Computed values

KTlNiF6 in P-31c | r²SCAN+U | formation energy per atom -2.36 eV/atom
germanium dioxide in C2 | r2SCAN meta-GGA | formation energy per atom -1.74 eV/atom; vs observed: GeO2 (hexagonal, α-quartz type, P3121): formation enthalpy -132.3 kcal/mol (298 K)
Ti$_5$Pd$_3$ in P4/mmm | r2SCAN meta-GGA | formation energy per atom -0.46 eV/atom
Fr$_2$HgSe$_2$ in Pbam | r²SCAN+rVV10 | formation energy per atom -0.99 eV/atom
ZnGaCr$_4$Se$_8$ in F$\bar{4}$3m | r2SCAN meta-GGA | formation energy per atom -0.81 eV/atom
Cu$_4$O(PO$_4$)$_2$ in Pnma | r²SCAN+U | formation energy per atom -1.64 eV/atom
Ta$_2$Ru$_5$AlB$_2$ in P4/mbm | r2SCAN meta-GGA | formation energy per atom -0.66 eV/atom
Ta$_2$Ni$_4$Zn$_3$ in P$\bar{3}$m1 | r2SCAN meta-GGA | formation energy per atom -0.19 eV/atom
LaMgAg in P$\bar{6}$2m | r2SCAN meta-GGA | formation energy per atom -0.27 eV/atom
hafnium in Cmcm | r2SCAN meta-GGA | formation energy per atom 0.05 eV/atom
Pd$_{12}$Au$_6$Al in R$\bar{3}$ | r2SCAN meta-GGA | formation energy per atom -0.20 eV/atom
Ba$_8$Ni$_3$Si$_{43}$ in R32 | r2SCAN meta-GGA | formation energy per atom -0.25 eV/atom
BaIrIn$_3$ in Pm$\bar{3}$m | r2SCAN meta-GGA | formation energy per atom -0.44 eV/atom
Mg$_6$NiCrO$_8$ in P4/mmm | r²SCAN+U | formation energy per atom -2.64 eV/atom
Ba2Sc2Bi2As in I4/mmm | r²SCAN+rVV10 | formation energy per atom -1.15 eV/atom
Eu$_4$LuSn$_3$S$_{12}$ in Pmc2$_1$ | r2SCAN meta-GGA | formation energy per atom -1.56 eV/atom
TiCo$_4$Sn in F$\bar{4}$3m | r2SCAN meta-GGA | formation energy per atom -0.12 eV/atom
MgHf$_2$Ru$_5$B$_2$ in P4/mbm | r2SCAN meta-GGA | formation energy per atom -0.54 eV/atom
Mn$_2$Al$_5$ in P6$_3$/mmc | r2SCAN meta-GGA | formation energy per atom -0.23 eV/atom
Ir$_2$TaAl in P4/mmm | r2SCAN meta-GGA | formation energy per atom -0.90 eV/atom
Sc$_2$TaB$_6$ in P6/mmm | r2SCAN meta-GGA | formation energy per atom -0.96 eV/atom
Fe2CoP in I-4 | r2SCAN meta-GGA | formation energy per atom -0.27 eV/atom
C36 NbZn$_2$ in P6$_3$/mmc | r2SCAN meta-GGA | formation energy per atom -0.23 eV/atom
K$_3$Li$_3$MgI$_8$ in R$\bar{3}$m | r²SCAN+rVV10 | formation energy per atom -1.44 eV/atom